{"compound": "Hg2Pt", "space_group": "P4/mmm", "method": "r2SCAN+rVV10", "lattice parameter along the a axis [angstrom]": 4.725, "unit-cell edge length c [angstrom]": 2.946, "expt.": "a = 4.68, c = 2.91 Å"}